First-principles data

Within DFT (r2SCAN), tetragonal AgAuSc (I4mm) (uniaxially strained by +2% along [110], zero transverse strain) is found to have a mean distance to the nearest neighbour of 2.869 Å, a shortest distance from Au to its first shell of neighbours of 2.859 Å and a longest distance from Au to its first shell of neighbours of 3.024 Å.
Within DFT-LDA, trigonal ordered Pb2SnSe0.5Te2.5 (P3m1) (remark: doubtful: it includes the strain energy of another functional's geometry) is found to have a formation energy of -0.3 eV/atom.
monoclinic AlYTe2 (Pm) was studied in PET-MAD-S 1.6 (machine-learned potential), where its shear modulus (Hill average) equals 29.98 GPa, its Young's modulus (Hill average) equals 75.33 GPa, its Poisson's ratio (Hill average) equals 0.256, its longitudinal speed of sound in a polycrystal equals 4.003 km/s, its transverse speed of sound in a polycrystal equals 2.292 km/s and its elastic Debye temperature equals 252.7 K.
hexagonal ZnCuAs (P63mc) was studied in r²SCAN+D4 (remark: doubtful: it includes the strain energy of another functional's geometry), where its formation energy equals -0.1 eV/atom.
tetragonal Ni2Co5Mn (I4/mmm) was studied in DFT (PBEsol), where its formation energy equals 0.0 eV/atom.
monoclinic ordered AlSCl0.5Br0.5 (Cm) (under biaxial strain of -1.2% in the (010) plane) was studied in HISS, where its calculated band gap equals 5.0 eV.
Within PBEsol+SOC, monoclinic CuCrSe4 (P2/m) (lattice parameters set to CrAuSe4 values) is found to have a calculated band gap of 0.0 eV.
Within DFT (r2SCAN), cubic GaPtNb (F-43m) is found to have an electron effective mass of 0.15 m_e.
monoclinic CoAgSeS (Cm) was studied in r²SCAN+rVV10 (remark: doubtful: the cell and its end members may not have kept one structure), where its energy of mixing from AgCoS2 and AgCoSe2 in the R-3m structure equals 3.623 meV/atom.
Within DFT (PBEsol), cubic CdFeRhSc (F-43m) is found to have a magnetic moment of 0.4 μB/atom.
Within DFT (r2SCAN), rhombohedral ZnK4Sb2 (R-3m) (under biaxial strain of -2% in the (10-10) plane) is found to have a lattice constant a of 6.031 Å, a lattice constant c of 28.24 Å, a density of 2.651 g/cm³, a mean distance to the nearest neighbour of 3.075 Å, a shortest distance from Zn to its first shell of neighbours of 2.457 Å and a longest distance from Zn to its first shell of neighbours of 2.457 Å.
rhombohedral AgRb4H5 (R-3m) was studied in BLYP, where its hole mass (harmonic mean over directions) equals 1.269 m_e.
tetragonal RuTi4 (I4/m) was studied in optPBE-vdW, where its formation energy equals -0.3 eV/atom.
triclinic Rh2TaHf (P-1) was studied in DFT (PBEsol), where its density equals 14.17 g/cm³, its mean distance to the nearest neighbour equals 2.639 Å, its lattice constant a equals 5.278 Å, its lattice constant b equals 5.301 Å, its lattice constant c equals 5.307 Å and its mean distance from Ta to its 12 nearest neighbours equals 2.934 Å.
Within rev-vdW-DF2, monoclinic Al3Hf6CN2 (C2/m) is found to have a density of states within about 0.4 eV of the Fermi level of 0.319 states/eV per atom.
monoclinic W2Nb2CN3 (Pm) was studied in r²SCAN+D3(BJ)-ATM, where its volume equals 11 Å³/atom.